amorphous Si4O5N2, reaction Si-O + H2 → Si-H + H-O of one molecule with one Si-O bond, at one 1.62 Å bond picked as typical, with the attacked Si bonded to 3 O and 1 N, and the leaving O to 2 Si at an angle of 124° to the bond; r²SCAN+rVV10 (remark: barely checked against measurements; a learned potential made the glass; probably about 0.2 eV too low, to judge by coupled cluster on molecules; the attacked bond doesn't fully break); TS energy (relative to the isolated molecule and bare glass) 2.56 eV; transition-state energy above the molecule's lowest state beside the bond 2.62 eV
amorphous SiBCN with 8% H (modelled as Si28B24N54C8H10), reaction B-C + CH3OH → B-OCH3 + H-C of one molecule with one B-C bond, at one 1.55 Å bond picked as typical, with the attacked B bonded to 2 N and 1 C, and the leaving C to 2 B and 2 Si at angles of 99°, 111° and 118° to the bond; PBE0-D3(BJ) on r²SCAN+rVV10 geometries (remark: barely checked against measurements; the glass is a bond-switching model; this glass's gap and easiest reactions may be those of defects; probably about 0.2 eV too low, to judge by coupled cluster on molecules); TS energy (relative to the isolated molecule and bare glass) 1.65 eV; transition-state energy above the molecule's lowest state beside the bond 2.39 eV
amorphous phase of MgSiO3, reaction Mg-O + H2 → Mg-H + H-O of one molecule with one Mg-O bond, avg. over 3 typical bond sites; r²SCAN+rVV10 (remark: barely checked against measurements; a learned potential made the glass; probably about 0.2 eV too low, to judge by coupled cluster on molecules; the search is unsure in glasses with a metal; many such bonds gave no path; at some sites the attacked bond doesn't fully break; at some sites a higher saddle may lie on the way); TS energy (relative to the isolated molecule and bare glass) 2.26 eV
amorphous Zn2SiO4, reaction Zn-O + H2 → Zn-H + H-O of one molecule with one Zn-O bond, at one 3.4 Å bond picked for a low transition state, with the attacked Zn bonded to 3 O, and the leaving O to 1 Si and 1 Zn at angles of 107° and 120° to the bond; r²SCAN on r²SCAN+rVV10 geometries (remark: barely checked against measurements; a learned potential made the glass; other bonds change too; probably about 0.2 eV too low, to judge by coupled cluster on molecules; the search is unsure in glasses with a metal; reducing the cations instead may be far more favourable; the attacked bond doesn't fully break; counted from a lower form of the glass); TS energy (relative to the isolated molecule and bare glass) 0.11 eV
amorphous phase of Nb2O5, reaction Nb-O + NH3 → Nb-NH2 + H-O of one molecule with one Nb-O bond, at a typical Nb–O–Nb linkage of 148°, breaking bond 2 Å, target Nb bonded to 6 O, leaving O to 2 Nb; r²SCAN on r²SCAN+rVV10 geometries (remark: barely checked against measurements; a learned potential made the glass; other bonds change too; probably about 0.2 eV too low, to judge by coupled cluster on molecules; the search is unsure in glasses with a metal; the attacked bond doesn't fully break); TS energy (relative to the isolated molecule and bare glass) 1.72 eV
amorphous phase of SrTiO3, reaction Sr-O + H2 → Sr-H + H-O of one molecule with one Sr-O bond, at one typical 2.59 Å bond of the attacked SrO7 unit, leaving-group O attached to 1 Ti and 3 Sr, its other bonds at 89°, 97° and 110° to this one; r²SCAN+rVV10 (remark: barely checked against measurements; a learned potential made the glass; other bonds change too; probably about 0.2 eV too low, to judge by coupled cluster on molecules; the search is unsure in glasses with a metal; reducing the cations instead may be far more favourable; the attacked bond doesn't fully break); TS energy (relative to the isolated molecule and bare glass) 1.34 eV; transition-state energy above the molecule's lowest state beside the bond 0.86 eV
a-SiC:H with 42 at.% H (modeled as Si40C44H60), reaction Si-C + HBr → Si-Br + H-C of one molecule with one Si-C bond, at one typical 1.88 Å bond of the attacked SiC4 unit, leaving-group C attached to 2 H and 2 Si, its other bonds at 107°, 108° and 111° to this one; rev-vdW-DF2 on r²SCAN+rVV10 geometries (remark: barely checked against measurements; the glass is a bond-switching model; probably about 0.2 eV too low, to judge by coupled cluster on molecules; a higher saddle may lie on the way); TS energy (relative to the isolated molecule and bare glass) 1.95 eV; transition-state energy above the molecule's lowest state beside the bond 2.22 eV
borophosphosilicate glass with a 3:2:14 molar ratio of boron to phosphorus to silicon (model composition Si28B6P4O75), reaction P=O + H2 → P(H)-OH of one molecule with one P=O bond, at one 1.46 Å bond picked for a low transition state, with the attacked P bonded to O at 1.46, O at 1.56, O at 1.57 and O at 1.58 Å, and the double bond's O to 1 P; r²SCAN+rVV10 (remark: barely checked against measurements; the glass is a bond-switching model; other bonds change too; probably about 0.2 eV too low, to judge by coupled cluster on molecules; the highest of 2 saddles); TS energy (relative to the isolated molecule and bare glass) 1.43 eV; transition-state energy above the molecule's lowest state beside the bond 1.23 eV
a-Si:H (10% H, H12Si108 cell), reaction Si-Si + HCl → Si-Cl + H-Si of one molecule with one Si-Si bond, at one reaction site screened for a low transition-state energy, with a 2.33 Å bond, first shell of attacked Si: 4 Si, of leaving Si: 4 Si at 89°, 111° and 134° from that bond; r²SCAN on r²SCAN+rVV10 geometries (remark: barely checked against measurements; a learned potential made the glass; other bonds change too; some cells of the glass have a lower form; probably about 0.2 eV too low, to judge by coupled cluster on molecules); TS energy (relative to the isolated molecule and bare glass) 0.50 eV
amorphous phase of As2Se3, reaction Se-Se + H2O → Se-OH + H-Se of one molecule with one Se-Se bond, typical homopolar bond of 2.37 Å, target Se with 1 Se and 1 As neighbours, departing Se with 1 Se and 1 As neighbours, making 101° with the bond; rev-vdW-DF2 on r²SCAN+rVV10 geometries (remark: barely checked against measurements; a learned potential made the glass; probably about 0.2 eV too low, to judge by coupled cluster on molecules); TS energy (relative to the isolated molecule and bare glass) 1.29 eV; transition-state energy above the molecule's lowest state beside the bond 1.58 eV
amorphous Hf2Si2O5N2, reaction Si-N + H2 → Si-H + H-N of one molecule with one Si-N bond, at one 1.68 Å bond picked for a low transition state, with the attacked Si bonded to 2 O and 2 N, and the leaving N to 2 Si and 1 Hf at angles of 121° and 128° to the bond; PBE0-D3(BJ) on r²SCAN+rVV10 geometries (remark: barely checked against measurements; a learned potential made the glass; other bonds change too; probably about 0.2 eV too low, to judge by coupled cluster on molecules; the search is unsure in glasses with a metal; the attacked bond doesn't fully break); TS energy (relative to the isolated molecule and bare glass) 1.32 eV
clean (2×2)-reconstructed InN(0001) with indium adatoms, reaction CH4(g) → CH3* + H* (dissociative adsorption; CH3 goes to the In rest atom and H to the In adatom) at an adatom and the nearest rest atom (bare In and bare In), A = 1.30 nm² per surface cell; HSE06-D3(BJ)//r²SCAN+rVV10 (remark: r2SCAN+rVV10 missed its lab check on barriers; the path was followed in a higher electronic state); transition state energy with respect to the isolated reactants 1.45 eV
amorphous phase of La2Si2O7, reaction La-O + CH3OH → La-OCH3 + H-O of one molecule with one La-O bond, at one typical 2.64 Å bond of the attacked LaO8 unit, leaving-group O attached to 1 Si and 3 La, its other bonds at 94°, 98° and 113° to this one; rev-vdW-DF2 on r²SCAN+rVV10 geometries (remark: barely checked against measurements; a learned potential made the glass; other bonds change too; probably about 0.2 eV too low, to judge by coupled cluster on molecules; the search is unsure in glasses with a metal); TS energy (relative to the isolated molecule and bare glass) 2.05 eV; transition-state energy above the molecule's lowest state beside the bond 1.06 eV
amorphous phase of InGaZnO4, reaction Zn-O + H2 → Zn-H + H-O of one molecule with one Zn-O bond, at one 1.99 Å bond picked for a low product, with the attacked Zn bonded to 4 O, and the leaving O to 1 Ga, 1 Zn and 1 In at angles of 100° and 116° to the bond; rev-vdW-DF2 on r²SCAN+rVV10 geometries (remark: barely checked against measurements; a learned potential made the glass; other bonds change too; probably about 0.2 eV too low, to judge by coupled cluster on molecules; the search is unsure in glasses with a metal; reducing the cations instead may be far more favourable; includes a lasting rearrangement of the glass); TS energy (relative to the isolated molecule and bare glass) 1.33 eV
hydroxylated monoclinic HfO2(-111), with 2.3 terminal OH, 2.3 bridging OH and 2.3 H2O per nm², reaction O-H* + Hf(NEtMe)4 → O-Hf(NEtMe)3* + HNEtMe (first ligand exchange), 1.31 nm² cell; RPBE//r²SCAN+rVV10 (remark: r2SCAN+rVV10 missed its lab check on barriers); ETS relative to the separated reactants 1.27 eV; reverse barrier height measured from the adsorbed product state 0.22 eV
GaN(0001), with three F for every four top Ga atoms, ligand transfer F* + Hhfac → hfac* + HF, which hands hfac to a top Ga atom (originally bonded to 3 N and 3 F), 1.40 nm² cell; ωB97M-V//r²SCAN+rVV10 (remark: r2SCAN+rVV10 missed its lab check on barriers; a higher saddle may lie on the way; the polar slab has an unscreened field); TS energy relative to separated reactants -1.62 eV
methyl-terminated OSG (SiCOH) with Me/Si ≈ 0.33 (Si30C10O55H30 cell), reaction Si-O + H2S → Si-SH + H-O of one molecule with one Si-O bond, at a typical Si–O–Si linkage of 137°, breaking bond 1.62 Å, target Si bonded to 4 O, leaving O to 2 Si; r²SCAN on r²SCAN+rVV10 geometries (remark: barely checked against measurements; the glass is a bond-switching model; probably about 0.2 eV too low, to judge by coupled cluster on molecules; the attacked bond doesn't fully break); TS energy (relative to the isolated molecule and bare glass) 2.14 eV; transition-state energy above the molecule's lowest state beside the bond 1.95 eV
OSG network (SiCOH) of composition Si32C16O48H32 whose bridging units are 25% CH2, reaction Si-C + H2S → Si-SH + H-C of one molecule with one Si-C bond, avg. over 3 typical bond sites; r²SCAN on r²SCAN+rVV10 geometries (remark: barely checked against measurements; the glass is a bond-switching model; probably about 0.2 eV too low, to judge by coupled cluster on molecules); TS energy (relative to the isolated molecule and bare glass) 2.73 eV; transition-state energy above the molecule's lowest state beside the bond 2.97 eV
amorphous SiO2 carrying 2.1 O-bound trimethylsilyl groups and 2.1 OH on each square nanometer, etch step (*O)3Si(OH) + HF(g) + NH3(g) → (*O)3SiF + H2O(g) + NH3(g) (HF replacing OH, with NH3 as the proton's relay), at the silicon atom originally bound to oxygen at 1.60, 1.61, 1.62 and 1.65 Å, with the 1.62 Å bond being cleaved, 1.45 nm² slab model; HSE06-D3(BJ)//r²SCAN+rVV10 with a CCSD(T) cluster correction (remark: r2SCAN+rVV10 missed its lab check on barriers; one patch of a glass that a learned potential made; one site of one small amorphous model); barrier height relative to the separated reactants -0.28 eV; activation energy of the reverse reaction starting from the adsorbed products 0.92 eV
amorphous CaMgSi2O6, reaction Ca-O + H2 → Ca-H + H-O of one molecule with one Ca-O bond, at one 2.24 Å bond picked for a low transition state, with the attacked Ca bonded to 5 O, and the leaving O to 1 Si, 1 Mg and 1 Ca at angles of 99° and 107° to the bond; r²SCAN+rVV10 (remark: barely checked against measurements; a learned potential made the glass; other bonds change too; probably about 0.2 eV too low, to judge by coupled cluster on molecules; the search is unsure in glasses with a metal; the attacked bond doesn't fully break); TS energy (relative to the isolated molecule and bare glass) 1.13 eV; transition-state energy above the molecule's lowest state beside the bond 1.13 eV
amorphous Ta3N5, reaction Ta-N + CH3OH → Ta-OCH3 + H-N of one molecule with one Ta-N bond, lowest found in a search over such bonds; r²SCAN on r²SCAN+rVV10 geometries (remark: barely checked against measurements; a learned potential made the glass; probably about 0.2 eV too low, to judge by coupled cluster on molecules; the search is unsure in glasses with a metal; the molecule may have easier ways to react; the attacked bond doesn't fully break); TS energy (relative to the isolated molecule and bare glass) 1.65 eV
hydroxylated β-Ga2O3(010) bearing 5.8 terminal and 5.8 bridging OH groups per nm², reaction O-H* + SiCl4 → O-SiCl3* + HCl (first ligand exchange), in-plane supercell area of 1.37 nm²; r²SCAN+rVV10 (remark: this method missed its lab check on barriers; a higher saddle may lie on the way); ETS relative to the separated reactants -0.35 eV; Ea,rev from an intermediate 1.07 eV
amorphous phase of GeSe, reaction Ge-Se + NH3 → Ge-NH2 + H-Se of one molecule with one Ge-Se bond, one Ge–Se–Ge linkage of 94° picked for low TS energy, reacting bond 2.43 Å, with 2 Se and 2 Ge on the attacked Ge and 2 Ge on the leaving Se; rev-vdW-DF2 on r²SCAN+rVV10 geometries (remark: barely checked against measurements; a learned potential made the glass; probably about 0.2 eV too low, to judge by coupled cluster on molecules; the highest of 2 saddles); TS energy (relative to the isolated molecule and bare glass) 0.95 eV; transition-state energy above the molecule's lowest state beside the bond 1.36 eV
amorphous phase of GeSe2, reaction Se-Se + H2 → Se-H + H-Se of one molecule with one Se-Se bond, at one 2.31 Å bond picked for a low transition state and for a low product, with the attacked Se bonded to 1 Se and 1 Ge, and the leaving Se to 1 Se and 1 Ge at an angle of 100° to the bond; r²SCAN on r²SCAN+rVV10 geometries (remark: barely checked against measurements; a learned potential made the glass; other bonds change too; probably about 0.2 eV too low, to judge by coupled cluster on molecules; the highest of 2 saddles; a higher saddle may lie on the way); TS energy (relative to the isolated molecule and bare glass) 0.96 eV; transition-state energy above the molecule's lowest state beside the bond 0.99 eV